Compound  Symmetry  Theory  Mass per unit volume [g/cc]  Mean nearest-neighbour distance [Å]  a-axis lattice constant [Å]  b-axis length [Å]  Length of lattice vector c [Å]  Mean bond length between the Te site and its 4 nearest neighbours [Å]
Cl4Cr4OTe3  Pmm2, No. 25  rev-vdW-DF2  4.612  2.375  3.362  5.449  14.71  2.732